Calculations on a neutral vacancy on the Si sublattice (next to 6 Ni and 3 Pd) in PdNiSi (space group P31m, #157) (27-atom supercell, elemental reference states) with GGA-PBE yield a ΔE_f of 3.32 eV.

Calculations on neutral interstitial Li in ordered ZnS0.5Se0.5 (space group P-4m2, #115) (32-atom supercell, elemental reference states) with GGA-PBE yield a ΔE_f of 0.54 eV.

With PET-OMAD-S (machine-learned potential), we obtain for neutral interstitial H in Tc2Al (space group I4/mmm, #139) (Al-rich limit, 27-atom supercell) (remark: doubtful) a ΔE_f of 0.38 eV.

Calculations on a neutral N vacancy (site 2 of 3) in YSc4N5 (space group Immm) (30-atom cell, from the pure elements) with optB88-vdW (remark: doubtful: it includes the strain energy of another functional's geometry) yield a ΔE_f of 3.98 eV.

With RPBE, we obtain for a neutral Ni-on-Ta antisite defect in TiTaNi4 (space group F-43m, #216) (24-atom supercell, elemental reference states) (remark: doubtful: it includes the strain energy of another functional's geometry) a ΔE_f of -0.46 eV.

With PBE+D3(BJ), we obtain for a neutral vacancy on the S sublattice in MoSSe (space group P-6m2, #187) (24-atom supercell, elemental reference states) a ΔE_f of 3.52 eV.

Calculations on a neutral Ta-on-Nb antisite in TaNbO5 (space group Pmm2) (28-atom cell, from the pure elements) with SevenNet-0 (machine-learned potential) yield a ΔE_f of -1.09 eV.

Calculations on a neutral vacancy on the B sublattice in Mo3B2 (space group P4/mbm, #127) (B-rich limit, 30-atom supercell) with PET-MAD-S 1.6 (machine-learned potential) yield a ΔE_f of 1.55 eV.